First-principles data

crystal, case, functional, remark, result
bare (0001) surface of β-Si3N4, "band of the N-C stretch of CH2 bonded to C and N (mixed with the rock of CH3 bonded to C; the 3rd highest in wavenumber of 3 such; one mode per cell) at the reacting site after the step Hf(NEtMe)4 → Hf(NEtMe)3* + NEtMe*, slab model with a cell area of 1.5 nm²", rev-vdW-DF2, the product may have lower forms, average length of the stretching bonds 1.513 Å
elementary step CH2CCCHCHC* → CHCCCHCHC* + H* at the Ni/Si-terminated (111) surface of NiSi, -, rev-vdW-DF2, this method missed its lab check, reaction barrier measured from the adsorbed reactant 1.49 eV